Relaxed structures from a DFT study of an ordered monolayer of the carboxylic acid C9H18O2 (R-COOH → RCOO* + ½ H2, R = octyl) on bare β-Mo2N(001)

They can include metastable forms, forms that only their symmetry keeps from distorting, and reference structures, such as a clean host or a free molecule. Many lattices were held, and may come from another functional. Learned potentials proposed many of the starting structures, and made any amorphous part.

A slab (9 C, 17 H, 8 Mo, 4 N and 2 O atoms), relaxed in rev-vdW-DF2 with the first 6 atoms held:
40
Lattice="3.0036 -3.0036 0 3.0036 3.0036 0 0 0 36" pbc="T T F"
Mo 3.004 0 1
N 1.502 -1.502 1.111
Mo 0 0 1.221
Mo 1.502 1.502 2.975
N 3.004 0 3.085
Mo 1.502 -1.502 3.196
N 4.502 -1.502 5.039
Mo 2.998 2.996 5.139
Mo 3.005 -0.016 5.32
Mo 1.524 -1.455 7.007
Mo 1.537 1.405 7.118
N 5.949 -0.011 7.226
O 1.721 -1.207 9.09
O 1.781 1.061 9.187
C 1.923 -0.102 9.705
H 3.609 -0.336 10.853
C 2.528 -0.23 11.078
H 2.212 -1.201 11.494
H 2.618 1.86 11.628
C 2.328 0.895 12.086
H 1.259 0.979 12.351
H 4.219 0.571 13.08
C 3.149 0.638 13.351
H 2.882 -0.36 13.753
H 3.239 2.68 14.071
C 2.972 1.676 14.457
H 1.905 1.732 14.742
H 1.877 -1.683 15.411
C 3.813 1.368 15.697
H 3.555 0.355 16.063
H 0.897 0.382 16.48
C 0.637 -0.634 16.839
H 2.575 2.414 17.13
H 2.549 -1.013 17.765
C 1.487 -0.969 18.065
H 4.233 1.016 18.413
H 1.596 1.041 18.912
C 1.327 0.017 19.222
H 0.287 0.043 19.587
H 1.974 -0.255 20.071

A slab (9 C, 17 H, 8 Mo, 4 N and 2 O atoms), relaxed in rev-vdW-DF2 with the first 6 atoms held:
40
Lattice="3.0036 -3.0036 0 3.0036 3.0036 0 0 0 36" pbc="T T F"
Mo 3.004 0 1
N 1.502 -1.502 1.111
Mo 0 0 1.221
Mo 1.502 1.502 2.975
N 3.004 0 3.085
Mo 1.502 -1.502 3.196
N 4.504 -1.502 5.035
Mo 2.999 2.995 5.142
Mo 3.005 -0.016 5.323
Mo 1.53 -1.455 7.02
Mo 1.53 1.404 7.114
N 5.947 -0.017 7.228
O 1.763 -1.192 9.133
O 1.767 1.078 9.155
C 1.953 -0.067 9.708
H 3.68 0.06 10.805
C 2.605 -0.015 11.063
H 2.337 0.95 11.524
H 2.673 -2.121 11.565
C 2.401 -1.162 12.046
H 1.336 -1.237 12.324
H 4.31 -0.887 13.022
C 3.242 -0.934 13.304
H 3.002 0.068 13.713
H 0.282 0.023 14.02
C 3.056 -1.97 14.411
H 4.996 1.008 14.714
H 1.987 1.318 15.334
C 3.926 -1.687 15.636
H 3.716 -0.661 15.997
H 0.919 -0.697 16.431
C 0.727 0.333 16.789
H 2.671 -2.654 17.108
H 2.681 0.597 17.665
C 1.625 0.624 17.991
H 4.448 -1.344 18.334
H 1.609 -1.382 18.855
C 1.431 -0.338 19.162
H 0.405 -0.28 19.562
H 2.125 -0.11 19.987

A slab (9 C, 17 H, 8 Mo, 4 N and 2 O atoms), relaxed in rev-vdW-DF2 with the first 6 atoms held:
40
Lattice="3.0036 -3.0036 0 3.0036 3.0036 0 0 0 36" pbc="T T F"
Mo 3.004 0 1
N 1.502 -1.502 1.111
Mo 0 0 1.221
Mo 1.502 1.502 2.975
N 3.004 0 3.085
Mo 1.502 -1.502 3.196
N 1.507 1.502 5.038
Mo 0.009 0.009 5.143
Mo 3.003 0.014 5.317
Mo 4.48 1.448 7.012
Mo 4.482 -1.4 7.12
N 0.076 0.021 7.227
O 4.441 1.204 9.101
O 4.452 -1.066 9.205
C 4.629 0.095 9.718
H 3.309 -2.681 10.865
C 5.232 0.218 11.091
H 1.915 -1.815 11.511
H 2.311 1.129 11.635
C 5.03 -0.91 12.096
H 3.963 -0.99 12.366
H 0.921 -0.597 13.08
C 2.855 2.346 13.357
H 5.601 0.342 13.761
H 2.931 0.303 14.075
C 2.679 1.309 14.464
H 1.614 1.263 14.758
H 1.596 -1.369 15.403
C 3.533 1.606 15.696
H 3.295 2.625 16.062
H 3.589 -0.41 16.485
C 3.353 0.612 16.842
H 2.289 0.589 17.142
H 2.276 -2.052 17.753
C 4.219 0.934 18.06
H 3.989 1.96 18.403
H 4.286 -1.073 18.923
C 4.044 -0.04 19.225
H 3.006 -0.038 19.596
H 4.701 0.224 20.068

A slab (18 C, 34 H, 24 Mo, 12 N and 4 O atoms), relaxed in rev-vdW-DF2 with the first 18 atoms held:
92
Lattice="-3.0036 9.0108 0 -6.0072 0 0 0 0 36" pbc="T T F"
Mo -3.004 0 1
Mo -6.007 3.004 1
Mo -3.004 6.007 1
N -1.502 1.502 1.111
N -4.505 4.505 1.111
N -7.509 7.509 1.111
Mo 0 0 1.221
Mo -3.004 3.004 1.221
Mo -6.007 6.007 1.221
Mo -4.505 1.502 2.975
Mo -1.502 4.505 2.975
Mo -4.505 7.509 2.975
N -3.004 0 3.085
N -6.007 3.004 3.085
N -3.004 6.007 3.085
Mo -1.502 1.502 3.196
Mo -4.505 4.505 3.196
Mo -7.509 7.509 3.196
N -4.504 7.505 5.041
N -4.503 1.503 5.082
N -1.504 4.514 5.051
Mo -6.02 6.011 5.099
Mo -2.973 3.015 5.198
Mo -3.026 8.987 5.183
Mo -6.013 3.005 5.321
Mo -3.006 6.005 5.324
Mo -6.015 8.998 5.317
Mo -1.475 1.546 7.034
Mo -4.508 4.519 6.96
Mo -7.448 7.532 7.031
Mo -4.526 1.49 7.063
Mo -1.539 4.418 7.137
Mo -4.511 7.529 7.124
N -6.017 5.964 7.179
N -3.087 2.98 7.347
N -3.004 9.003 7.313
O -1.201 1.831 9.138
O -7.153 7.713 9.13
O -7.146 4.101 9.193
O -4.886 7.636 9.169
C -0.981 2.945 9.728
C -6.027 7.735 9.738
H -4.569 3.85 10.472
C -6.407 2.881 11.12
C -6.032 7.965 11.232
H -4.102 8.898 11.197
H -6.066 1.847 11.281
C -5.251 3.868 11.346
H -5.644 4.898 11.404
H -6.66 8.858 11.415
H -6.576 7.127 11.71
H -4.056 7.213 11.679
C -4.631 8.147 11.809
H -1.204 3.07 11.856
H -2.743 4.745 12.133
H -3.981 2.526 12.462
C -4.465 3.513 12.61
C -3.401 4.539 13.002
H -5.71 0.557 13.153
H -3.892 5.502 13.239
C -4.618 8.572 13.274
H -2.207 0.491 13.398
H -5.167 3.379 13.456
H -8.61 7.882 13.659
H -6.847 5.332 13.764
C -3.198 8.807 13.79
H -5.123 7.81 13.901
H -2.075 3.12 13.961
C -2.561 4.088 14.199
C -7.5 5.095 14.629
H -7.987 6.049 14.912
H -4.264 1.322 15.039
H -3.231 3.882 15.056
C -0.124 0.25 15.247
H -0.757 1.149 15.38
H -4.895 5.851 15.389
H -6.158 3.649 15.513
H -7.081 8.666 15.59
C -4.707 0.559 15.71
C -6.64 4.604 15.795
H -3.569 8.482 15.9
C -5.573 5.611 16.225
H -6.032 6.557 16.559
H -7.296 4.368 16.654
H -2.722 2.104 16.955
H -4.959 5.225 17.054
C -4.622 1.049 17.155
H -5.239 1.961 17.265
H -2.563 0.433 17.536
C -3.188 1.339 17.599
H -5.075 0.294 17.824
H -3.147 1.704 18.637

A slab (18 C, 34 H, 24 Mo, 12 N and 4 O atoms), relaxed in rev-vdW-DF2 with the first 18 atoms held:
92
Lattice="-3.0036 9.0108 0 -6.0072 0 0 0 0 36" pbc="T T F"
Mo -3.004 0 1
Mo -6.007 3.004 1
Mo -3.004 6.007 1
N -1.502 1.502 1.111
N -4.505 4.505 1.111
N -7.509 7.509 1.111
Mo 0 0 1.221
Mo -3.004 3.004 1.221
Mo -6.007 6.007 1.221
Mo -4.505 1.502 2.975
Mo -1.502 4.505 2.975
Mo -4.505 7.509 2.975
N -3.004 0 3.085
N -6.007 3.004 3.085
N -3.004 6.007 3.085
Mo -1.502 1.502 3.196
Mo -4.505 4.505 3.196
Mo -7.509 7.509 3.196
N -7.507 4.506 5.035
N -4.511 1.499 5.076
Mo -2.984 3.03 5.136
Mo -6.008 5.997 5.127
N -4.493 7.503 5.068
Mo -0.016 0.013 5.216
Mo -5.975 3.015 5.311
Mo -2.997 6.016 5.316
Mo -5.989 9.009 5.305
Mo -1.585 1.459 7.008
Mo -4.549 4.493 7.016
Mo -7.543 7.482 6.951
Mo -4.388 1.473 7.09
Mo -7.422 4.503 7.118
Mo -4.459 7.587 7.139
N -2.979 3.083 7.224
N -5.988 6.085 7.216
N -5.944 0.061 7.369
O -2.788 1.04 8.874
O -4.785 4.253 9.107
O -7.052 4.234 9.175
O -5.083 7.928 9.202
C -5.864 8.898 9.468
C -5.898 4.102 9.718
H -7.929 8.961 9.869
H -7.182 6.579 10.269
C -7.007 8.723 10.441
H -0.629 1.674 10.761
C -7.136 7.341 11.068
H -3.928 0.506 11.207
H -1.857 2.874 11.159
C -5.853 3.656 11.16
H -3.275 7.408 11.324
C -0.845 2.526 11.434
H -4.818 3.353 11.389
H -6.23 7.119 11.662
H -6.091 4.524 11.802
H -2.576 5.082 11.881
C -8.383 7.234 11.948
H -1.804 0.162 12.503
C -2.496 5.879 12.646
H -8.366 8.036 12.712
H -2.904 1.488 12.919
C -0.828 2.055 12.886
H -5.845 1.619 13.13
H -4.621 5.939 13.05
C -1.926 1.033 13.176
H -7.569 5.681 13.21
H -6.963 2.925 13.558
H -3.824 3.627 13.649
C -3.677 5.789 13.61
H -6.074 7.738 14.21
H -3.618 6.621 14.338
C -3.74 4.464 14.37
H -4.093 0.112 14.617
C -1.977 0.55 14.624
H -5.848 4.546 14.837
H -1.025 0.046 14.88
H -2.782 4.307 14.907
C -6.151 8.612 14.886
H -2.054 1.424 15.3
H -5.047 2.212 15.44
C -4.891 4.388 15.372
H -7.408 6.328 15.913
C -4.939 3.063 16.133
H -4.803 5.226 16.089
C -6.241 8.125 16.332
H -8.388 7.742 16.369
C -7.443 7.211 16.574
H -5.308 7.593 16.595
H -4.011 2.906 16.709
H -5.783 3.028 16.84
H -6.295 8.999 17.008
H -7.481 6.851 17.614

A slab (18 C, 34 H, 24 Mo, 12 N and 4 O atoms), relaxed in rev-vdW-DF2 with the first 18 atoms held:
92
Lattice="-3.0036 9.0108 0 -6.0072 0 0 0 0 36" pbc="T T F"
Mo -3.004 0 1
Mo -6.007 3.004 1
Mo -3.004 6.007 1
N -1.502 1.502 1.111
N -4.505 4.505 1.111
N -7.509 7.509 1.111
Mo 0 0 1.221
Mo -3.004 3.004 1.221
Mo -6.007 6.007 1.221
Mo -4.505 1.502 2.975
Mo -1.502 4.505 2.975
Mo -4.505 7.509 2.975
N -3.004 0 3.085
N -6.007 3.004 3.085
N -3.004 6.007 3.085
Mo -1.502 1.502 3.196
Mo -4.505 4.505 3.196
Mo -7.509 7.509 3.196
N -4.509 1.495 5.044
N -4.499 7.511 5.044
N -1.508 4.507 5.076
Mo -3.002 9.002 5.128
Mo -3.031 2.992 5.185
Mo -5.983 6.021 5.175
Mo -3.014 0.007 5.325
Mo -6.001 3.01 5.321
Mo -3.019 6.018 5.314
Mo -1.48 1.5 6.956
Mo -4.515 4.471 7.046
Mo -7.492 7.524 7.022
Mo -4.522 1.595 7.129
Mo -1.53 4.532 7.058
Mo -4.607 7.551 7.134
N -3.003 9.009 7.23
N -2.937 2.995 7.327
N -6.01 5.967 7.284
O -7.23 7.696 9.105
O -4.842 1.926 9.19
O -4.789 4.198 9.163
O -4.967 7.857 9.184
C -4.968 3.076 9.748
C -6.13 7.869 9.729
H -7.313 4.049 10.542
H -8.201 8.982 11.047
C -5.461 3.09 11.176
C -6.212 8.188 11.202
H -2.659 0.128 11.347
H -5.775 2.064 11.423
C -6.621 4.076 11.406
H -6.229 5.107 11.449
H -8.151 7.326 11.623
C -7.644 8.303 11.716
H -4.618 3.341 11.845
H -5.628 7.43 11.757
H -3.097 4.977 12.219
H -1.875 2.744 12.542
C -1.384 3.729 12.682
H -0.675 0.663 12.96
C -2.439 4.761 13.085
H -4.179 0.759 13.239
C -7.719 8.803 13.155
H -1.939 5.718 13.326
H -6.68 3.591 13.52
H -3.687 8.018 13.561
C -3.149 8.981 13.642
H -7.181 8.108 13.831
H -4.977 5.592 13.851
H -3.786 3.354 14.03
C -3.283 4.31 14.279
C -4.334 5.332 14.717
H -2.186 1.419 14.835
H -3.829 6.271 15.014
C -0.243 0.499 15.071
H -5.683 1.448 15.146
H -2.616 4.084 15.134
H -6.925 6.134 15.445
C -1.679 0.73 15.537
H -5.245 8.789 15.48
H -5.706 3.901 15.58
H -8.75 8.805 15.761
C -5.213 4.847 15.871
C -6.27 5.868 16.292
H -3.778 2.141 16.748
H -4.571 4.599 16.737
H -5.801 6.799 16.653
C -1.778 1.294 16.955
H -1.248 2.265 16.996
H -6.91 5.482 17.102
H -3.754 0.506 17.44
C -3.222 1.472 17.424
H -1.238 0.626 17.652
H -3.272 1.899 18.438
